Simulation summary

C28H30O2S2 (P-1)
functional: SCC-DFTB+LJ (tight binding)
remark: doubtful
harmonic mean of the directional hole effective masses: 8.960 m_e

KTlZn2P2 (potassium thallium zinc phosphide) (P-3m1)
functional: SCAN
harmonic mean of the directional hole effective masses: 0.218 m_e

Ca2Lu3ScO8 (Cm)
functional: r²SCAN
remark: doubtful
harmonic mean of the directional hole effective masses: 1.427 m_e

C12H8O2S (C2/c), at 1 GPa
functional: r²SCAN+D3(BJ)
harmonic mean of the directional hole effective masses: 2.486 m_e